Relaxed structures from a DFT study of Hf on C's site in SiC (P63mc)

They can include metastable forms and reference structures, such as a clean host or a free molecule. Learned potentials proposed many of the starting structures, and made any amorphous part.

A periodic cell (C47HfSi48, charge -2), relaxed in DD-RSH-CAM with forces of up to 0.38 eV/Å left:
96
Lattice="0 0 10.0772 9.2335 5.3309 0 0 10.6619 0" pbc="T T T"
Si 0.026 0.061 0.014
Si 0.017 5.339 0.009
Si 6.187 5.347 0.007
Si 1.554 7.995 0.029
Si 4.613 8.014 0
Si 7.761 7.985 0.013
Si 3.095 10.669 0.009
Si 6.163 10.672 0.029
Si 7.71 13.312 0
Si 0.159 1.866 1.727
C 1.736 2.776 1.775
C 4.651 2.687 1.886
C 0.01 5.324 1.9
C 3.116 5.345 1.885
C 6.208 5.358 1.927
C 1.56 7.974 1.911
C 4.563 8.028 1.872
C 7.628 8.08 1.918
C 0.042 10.56 1.919
C 3.079 10.67 1.899
C 6.149 10.687 1.911
C 7.699 13.261 1.872
Si 3.107 1.795 2.519
Si 1.572 4.455 2.519
Si 4.641 4.454 2.537
Si 0.02 7.095 2.534
Si 3.081 7.1 2.53
Si 6.06 7.198 2.504
Si 4.618 9.794 2.533
Si 6.152 12.441 2.531
Si 7.729 14.975 2.503
Si 1.56 9.739 2.572
Si 7.677 9.806 2.572
Hf 8.263 6.547 3.688
C 3.055 1.775 4.399
C 1.529 4.42 4.4
C 4.635 4.451 4.42
C 0.021 7.108 4.425
C 3.106 7.077 4.424
C 6.123 7.15 4.415
C 4.63 9.789 4.425
C 6.145 12.475 4.425
C 7.719 15.052 4.415
C 1.626 9.679 4.462
C 7.658 9.893 4.461
Si 1.302 2.528 4.88
Si 4.592 2.675 5.027
Si 0.022 5.34 5.037
Si 3.076 5.302 5.027
Si 3.099 10.673 5.037
Si 6.188 5.347 5.066
Si 1.578 7.944 5.061
Si 4.626 8.01 5.052
Si 6.132 10.719 5.061
Si 7.713 13.325 5.053
Si 7.629 8.191 5.254
Si 0.137 10.505 5.253
C 1.498 2.639 6.873
C 4.622 2.671 6.913
C 0.013 5.339 6.923
C 3.087 5.329 6.914
C 6.172 5.338 6.932
C 1.552 7.973 6.95
C 4.616 8.006 6.949
C 3.093 10.666 6.923
C 7.705 13.318 6.95
C 6.144 10.681 6.95
C 7.651 8.064 7.08
C 0.039 10.587 7.079
Si 3.067 3.545 7.499
Si 7.715 6.229 7.54
Si 0.015 3.574 7.569
Si 6.164 3.56 7.56
Si 1.554 6.207 7.569
Si 4.628 6.22 7.56
Si 0.021 8.833 7.636
Si 3.074 8.894 7.567
Si 6.122 8.925 7.637
Si 7.703 11.539 7.567
Si 1.566 11.55 7.569
Si 4.616 11.566 7.569
C 0.039 3.602 9.434
C 3.129 3.581 9.383
C 7.693 6.216 9.435
C 1.602 11.557 9.435
C 1.562 6.223 9.466
C 4.64 6.234 9.463
C 0.018 8.869 9.506
C 3.079 8.897 9.458
C 6.152 8.905 9.506
C 7.707 11.542 9.458
C 4.634 11.566 9.466
C 6.182 14.225 9.463
Si 1.595 2.696 9.999
Si 4.633 2.682 10.072
Si 3.103 5.333 10.072

A periodic cell (C47HfSi48, charge +2), relaxed in HSE06 with forces of up to 0.50 eV/Å left:
96
Lattice="0 0 10.0772 9.2335 5.3309 0 0 10.6619 0" pbc="T T T"
Si 0.002 5.344 0.003
Si 1.541 7.998 0.018
Si 3.079 10.677 0.003
Si 6.147 10.683 0.019
C 1.743 2.796 1.736
C 0.021 0.03 1.902
C 4.652 2.691 1.884
C 0.009 5.341 1.891
C 3.106 5.369 1.883
C 6.178 5.357 1.926
C 1.538 8.009 1.905
C 4.569 8.047 1.88
C 7.72 8.018 1.901
C 3.08 10.685 1.89
C 6.155 10.675 1.905
C 7.703 13.281 1.881
Si 0.285 1.955 2.189
Si 6.053 7.179 2.439
Si 7.694 15.002 2.44
Si 1.569 4.503 2.504
Si 4.613 4.454 2.533
Si 0.017 7.105 2.535
Si 3.064 7.123 2.536
Si 1.568 9.776 2.548
Si 4.611 9.81 2.535
Si 7.7 9.817 2.547
Si 6.151 12.441 2.538
Si 3.133 12.455 2.504
Hf 8.078 6.454 3.754
C 3.013 1.77 4.388
C 1.489 4.411 4.388
C 4.578 4.434 4.418
C 3.073 7.078 4.425
C 1.617 9.686 4.436
C 4.612 9.783 4.424
C 7.646 9.905 4.436
C 6.116 12.471 4.425
C 9.228 12.452 4.424
C 7.69 15.074 4.45
C 6.115 7.14 4.45
Si 1.353 2.573 4.927
Si 4.562 2.663 5.039
Si 3.037 5.306 5.039
Si 3.087 10.668 5.048
Si 9.23 10.687 5.048
Si 6.06 5.288 5.116
Si 1.554 7.945 5.065
Si 4.574 8.017 5.073
Si 6.107 10.72 5.065
Si 7.68 13.3 5.073
Si 7.583 8.264 5.241
Si 0.164 10.451 5.24
C 1.473 2.641 6.871
C 4.596 2.665 6.915
C 3.055 5.334 6.915
C 1.524 7.989 6.949
C 3.065 10.669 6.933
C 6.13 10.672 6.948
C 9.221 10.667 6.933
C 6.135 5.332 6.963
C 4.591 8.003 6.953
C 7.643 8.036 7.047
C 7.677 13.322 6.953
C 9.23 15.949 7.047
Si 3.055 3.554 7.495
Si 1.538 0.893 7.574
Si 6.134 3.544 7.574
Si 1.528 6.216 7.571
Si 4.586 6.225 7.574
Si 7.679 6.223 7.581
Si 3.052 8.893 7.571
Si 6.102 8.915 7.619
Si 9.225 8.901 7.574
Si 7.678 11.543 7.571
Si 4.598 11.562 7.571
Si 9.222 14.174 7.618
C 3.113 3.588 9.378
C 1.547 0.911 9.459
C 0.011 3.57 9.459
C 6.164 3.565 9.468
C 1.54 6.228 9.463
C 4.619 6.242 9.468
C 7.694 6.232 9.472
C 3.061 8.904 9.46
C 6.136 8.909 9.497
C 7.691 11.546 9.46
C 4.614 11.568 9.463
C 9.232 14.207 9.497
Si 1.603 2.716 9.969
Si 0.004 0.009 10.06
Si 4.62 2.683 10.065
Si 3.082 5.346 10.064
Si 6.156 5.345 10.074
Si 4.591 8.023 10.069
Si 7.692 8.016 10.059
Si 7.692 13.313 10.07

A periodic cell (C47HfSi48, charge +2), relaxed in DD-RSH-CAM with forces of up to 0.52 eV/Å left:
96
Lattice="0 0 10.0772 9.2335 5.3309 0 0 10.6619 0" pbc="T T T"
Si 0.002 5.344 0.003
Si 1.541 7.998 0.018
Si 3.079 10.678 0.003
Si 6.146 10.684 0.019
C 1.744 2.797 1.736
C 0.022 0.028 1.9
C 4.652 2.69 1.884
C 0.009 5.341 1.891
C 3.105 5.369 1.883
C 6.178 5.356 1.926
C 1.538 8.009 1.905
C 4.567 8.048 1.879
C 7.718 8.02 1.899
C 3.08 10.685 1.89
C 6.155 10.675 1.905
C 7.703 13.279 1.88
Si 0.284 1.954 2.185
Si 6.052 7.179 2.438
Si 7.693 15.001 2.439
Si 1.568 4.503 2.504
Si 4.612 4.454 2.533
Si 0.017 7.105 2.535
Si 3.064 7.123 2.537
Si 1.568 9.776 2.547
Si 4.611 9.81 2.535
Si 7.699 9.817 2.546
Si 6.15 12.44 2.538
Si 3.133 12.454 2.505
Hf 8.076 6.453 3.751
C 3.013 1.77 4.389
C 1.489 4.411 4.388
C 4.578 4.434 4.418
C 3.073 7.078 4.425
C 1.619 9.685 4.436
C 4.612 9.783 4.424
C 7.646 9.906 4.435
C 6.116 12.471 4.426
C 9.228 12.452 4.424
C 6.114 7.141 4.451
C 7.69 15.072 4.451
Si 1.355 2.574 4.929
Si 4.563 2.663 5.039
Si 3.037 5.307 5.038
Si 3.087 10.668 5.048
Si 9.23 10.687 5.047
Si 6.06 5.287 5.116
Si 1.554 7.945 5.065
Si 4.574 8.017 5.073
Si 6.107 10.721 5.064
Si 7.68 13.3 5.073
Si 7.581 8.267 5.243
Si 0.165 10.448 5.242
C 1.474 2.641 6.873
C 4.597 2.665 6.915
C 3.055 5.334 6.914
C 1.524 7.989 6.948
C 3.066 10.669 6.933
C 6.13 10.672 6.948
C 9.222 10.667 6.933
C 6.134 5.332 6.963
C 4.591 8.003 6.953
C 7.643 8.036 7.049
C 7.677 13.322 6.953
C 9.231 15.949 7.049
Si 3.056 3.554 7.496
Si 1.539 0.893 7.575
Si 6.135 3.544 7.575
Si 1.528 6.216 7.57
Si 4.586 6.225 7.574
Si 7.679 6.223 7.581
Si 3.052 8.893 7.572
Si 6.102 8.915 7.619
Si 9.226 8.902 7.575
Si 7.678 11.544 7.571
Si 4.598 11.562 7.571
Si 9.222 14.174 7.619
C 3.114 3.588 9.378
C 1.548 0.911 9.46
C 0.012 3.57 9.459
C 6.165 3.565 9.468
C 1.54 6.228 9.463
C 4.619 6.242 9.468
C 7.694 6.232 9.472
C -0.001 8.875 9.497
C 3.061 8.904 9.46
C 6.136 8.91 9.497
C 7.691 11.546 9.46
C 4.614 11.568 9.463
Si 1.603 2.717 9.969
Si 0.004 0.008 10.059
Si 4.62 2.683 10.065
Si 3.083 5.346 10.065
Si 6.156 5.345 10.074
Si 4.591 8.023 10.069
Si 7.691 8.016 10.058
Si 7.693 13.312 10.069

A periodic cell (C47HfSi48, charge +3, atomic moments summing to 0.6 μB), relaxed in r2SCAN:
96
Lattice="0 0 10.0772 9.2335 5.3309 0 0 10.6619 0" pbc="T T T"
Si 6.158 5.322 0
Si 4.607 7.993 0.014
Si 4.629 13.323 0.014
C 9.232 15.742 1.734
C 1.525 2.637 1.888
C -0.001 5.3 1.918
C 6.168 5.321 1.89
C 3.144 5.351 1.874
C 1.549 7.95 1.88
C 4.625 7.99 1.901
C 7.708 7.968 1.888
C 3.065 10.651 1.888
C 6.089 10.681 1.873
C 4.612 13.322 1.902
C 7.685 13.28 1.88
Si 9.23 6.767 2.161
Si 1.646 4.502 2.401
Si 7.584 9.832 2.399
Si 4.644 4.428 2.53
Si -0.001 7.105 2.528
Si 3.091 7.113 2.528
Si 6.142 7.085 2.534
Si 1.563 9.71 2.498
Si 4.586 9.759 2.529
Si 3.09 12.416 2.533
Si 6.142 12.443 2.528
Si 7.667 15.04 2.501
Hf 9.231 8.472 3.703
C 4.617 4.446 4.419
C 1.568 4.46 4.447
C 7.701 4.481 4.389
C 0 7.139 4.414
C 3.054 7.124 4.415
C 6.082 7.091 4.431
C 1.531 9.818 4.387
C 4.612 9.774 4.419
C 7.664 9.79 4.447
C 3.153 12.423 4.429
C 6.183 12.448 4.417
Si 9.23 5.444 4.961
Si 1.531 8.034 5.041
Si 7.702 13.361 5.04
Si 6.151 5.319 5.053
Si 0.002 5.436 5.121
Si 3.115 5.363 5.069
Si 4.564 8.012 5.06
Si 3.082 10.652 5.051
Si 6.115 10.692 5.071
Si 4.669 13.343 5.06
Si 1.831 2.693 5.271
Si 7.402 8.023 5.274
C -0.001 0.055 6.881
C 4.624 2.679 6.94
C 3.084 5.346 6.946
C 6.157 5.335 6.931
C 1.543 8.009 6.913
C 4.61 8.011 6.94
C 3.076 10.667 6.93
C 6.149 10.675 6.947
C 7.691 13.338 6.913
C 0 5.346 6.961
C 1.578 2.686 7.051
C 7.656 8.015 7.053
Si 0.001 8.892 7.501
Si 0.001 3.573 7.589
Si 3.127 3.588 7.62
Si 6.165 3.561 7.569
Si 1.55 6.241 7.573
Si 4.628 6.236 7.568
Si 7.687 6.206 7.577
Si 3.071 8.893 7.569
Si 6.109 8.917 7.622
Si 1.547 11.538 7.575
Si 4.608 11.567 7.568
Si 7.685 11.571 7.573
C 0.002 8.832 9.378
C 0.002 3.551 9.47
C 3.098 3.559 9.492
C 1.547 6.208 9.464
C 4.633 6.226 9.455
C 7.701 6.201 9.457
C 3.076 8.88 9.46
C 6.139 8.891 9.491
C 1.536 11.533 9.455
C 7.69 11.538 9.464
C 4.604 11.557 9.455
C 6.162 14.211 9.461
Si 1.546 2.658 10.047
Si 7.689 7.989 10.047
Si 0.001 10.575 9.963
Si 0.001 5.325 10.063
Si 3.104 5.341 10.059
Si 1.54 7.984 10.061
Si 3.077 10.652 10.076
Si 6.131 10.673 10.059
Si 7.696 13.314 10.062

A periodic cell (C47HfSi48, charge +1, atomic moments summing to 0.5 μB), relaxed in r2SCAN with forces of up to 0.11 eV/Å left:
96
Lattice="0 0 10.0772 9.2335 5.3309 0 0 10.6619 0" pbc="T T T"
Si 6.157 5.319 0.006
Si 4.606 7.991 0.021
Si 3.076 10.65 0.005
Si 4.628 13.322 0.022
C -0.001 10.416 1.73
C 1.552 2.633 1.885
C -0.001 5.292 1.917
C 3.133 5.34 1.875
C 6.164 5.314 1.893
C 1.545 7.948 1.881
C 4.616 7.983 1.906
C 7.681 7.963 1.882
C 3.069 10.644 1.891
C 6.099 10.672 1.876
C 4.62 13.316 1.907
C 7.689 13.28 1.88
Si 0 1.469 2.113
Si 4.638 4.423 2.535
Si 1.637 4.487 2.463
Si 3.082 7.102 2.535
Si 6.138 7.08 2.547
Si 1.557 9.714 2.506
Si 4.591 9.754 2.535
Si 7.593 9.817 2.46
Si 3.094 12.411 2.547
Si 6.149 12.435 2.536
Si 9.232 12.423 2.533
Si 7.674 15.045 2.509
Hf 9.227 8.379 3.759
C 4.617 4.439 4.423
C 1.582 4.471 4.426
C 7.711 4.492 4.391
C 3.038 7.121 4.42
C 6.043 7.089 4.442
C 1.523 9.827 4.389
C 4.614 9.768 4.425
C 7.649 9.801 4.425
C 3.191 12.421 4.442
C 6.197 12.452 4.424
C 9.231 12.46 4.418
Si 9.231 5.574 4.913
Si 6.15 5.321 5.044
Si 1.519 8.041 5.032
Si 3.085 10.652 5.044
Si 7.713 13.37 5.034
Si 3.096 5.347 5.063
Si 0.002 5.388 5.103
Si 4.558 8.003 5.06
Si 6.134 10.678 5.064
Si 4.678 13.335 5.06
Si 1.779 2.632 5.259
Si 7.45 7.962 5.267
C 0.001 0.065 6.876
C 4.633 2.677 6.944
C 3.088 5.343 6.948
C 6.156 5.332 6.932
C 1.539 8.007 6.911
C 4.602 8.008 6.946
C 3.076 10.662 6.931
C 6.146 10.674 6.949
C 7.695 13.337 6.913
C 0 5.333 6.955
C 1.603 2.682 7.068
C 7.631 8.012 7.074
Si 0.001 8.905 7.491
Si 0.002 3.552 7.567
Si 3.129 3.581 7.62
Si 1.546 6.232 7.566
Si 4.626 6.232 7.568
Si 7.689 6.21 7.577
Si 3.067 8.89 7.567
Si 6.106 8.913 7.622
Si 1.548 11.541 7.576
Si 4.608 11.565 7.568
Si 7.69 11.562 7.567
Si 6.168 14.22 7.568
C 0.002 8.829 9.372
C 0.002 3.543 9.467
C 3.105 3.56 9.494
C 1.545 6.202 9.462
C 4.632 6.223 9.458
C 7.697 6.195 9.458
C 3.073 8.876 9.462
C 6.131 8.892 9.495
C 1.539 11.526 9.457
C 7.691 11.533 9.463
C 4.604 11.555 9.458
C 6.163 14.207 9.463
Si 0.001 10.573 9.968
Si 1.55 2.654 10.061
Si 0.001 5.312 10.075
Si 3.102 5.336 10.071
Si 1.536 7.979 10.063
Si 7.684 7.985 10.059
Si 6.132 10.668 10.071
Si 7.699 13.31 10.063
